Calculated properties

| Crystal | Symmetry | Functional | Density of electronic states g(E) within roughly 0.2 eV on either side of the Fermi level [states/eV per atom] | Voigt–Reuss–Hill shear modulus [GPa] | Hill Young's modulus E$_H$ [GPa] | C$_{11}$ [GPa] | C$_{12}$ [GPa] | C$_{13}$ [GPa] |
|---|---|---|---|---|---|---|---|---|
| Ti$_2$PtCuAl$_2$ | No. 187 | PBEsol | 0.825 | 60.73 | 160.8 | 277.6 | 120.2 | 99.39 |